Calculated properties

## rhombohedral Ca2Pt3Zn (R-3m), neutral Zn monovacancy, 24-atom cell
r²SCAN results
average DOS within approximately ±0.4 eV of the Fermi level: 0.410 states/eV per atom

## monoclinic Pt2SnSb3 (Pm), Pb replacing Sb (site 3 of 3), 8.33% Pb
HSE results
average DOS within approximately ±0.4 eV of the Fermi level: 0.231 states/eV per atom

## tetragonal Rh2NiGa3 (P4/mmm)
MS1 results
average DOS within approximately ±0.4 eV of the Fermi level: 0.430 states/eV per atom

## tetragonal ordered In0.625Ga0.375Te (I4/mmm), neutral Te monovacancy (next to 1 Ga and 5 In), 32-atom cell
HISS results
average DOS within approximately ±0.4 eV of the Fermi level: 0.342 states/eV per atom

## trigonal HfZr3Sn2N2 (P3m1)
BLYP results
remark: doubtful
average DOS within approximately ±0.4 eV of the Fermi level: 0.492 states/eV per atom

## Zr2B (R3m)
r²SCAN results
average DOS within approximately ±0.4 eV of the Fermi level: 0.741 states/eV per atom

## monoclinic Ge4Bi3InTe10 (Pm), neutral Bi monovacancy (site 3 of 3), 36-atom cell
r2SCAN+rVV10 results
average DOS within approximately ±0.4 eV of the Fermi level: 0.315 states/eV per atom

## Mn7CdO12 (Im-3), neutral Mn vacancy (6-fold site), 40-atom cell
SOGGA results
average DOS within approximately ±0.4 eV of the Fermi level: 0.199 states/eV per atom
electron spin polarization in an energy window around E_F: 67.18 %
total spin moment per cell: 47 μ_B
largest atomic spin magnetic moment: 3.658 μ_B

## tetragonal Ag6SnSb (P4/mmm), In replacing Sn, 1 in 4
DFT-LDA results
average DOS within approximately ±0.4 eV of the Fermi level: 0.292 states/eV per atom

## monoclinic Hf3Zr2Ti2N7 (C2/m)
r²SCAN results
average DOS within approximately ±0.4 eV of the Fermi level: 0.387 states/eV per atom

## HfTa2NbN4 (P3m1), neutral Ta vacancy (site 2 of 2), 32-atom cell
GGA-PBEsol results
average DOS within approximately ±0.4 eV of the Fermi level: 0.280 states/eV per atom

## LaNiIn (P31m)
HISS results
average DOS within approximately ±0.4 eV of the Fermi level: 0.541 states/eV per atom

## hexagonal CaCu2Ge (P63/mmc), neutral B in an interstitial position, 32-atom cell
rev-vdW-DF2 results
average DOS within approximately ±0.4 eV of the Fermi level: 0.360 states/eV per atom

## LaNi3Cu2 (P6/mmm)
AM05 results
average DOS within approximately ±0.4 eV of the Fermi level: 0.722 states/eV per atom

## tetragonal La3Cu4Al4 (I-42m), Zn replacing Cu, 1 in 12
vdW-DF3-opt2 results
average DOS within approximately ±0.4 eV of the Fermi level: 0.554 states/eV per atom

## PtPd3P (C2/m)
GGA-PBEsol results
average DOS within approximately ±0.4 eV of the Fermi level: 0.476 states/eV per atom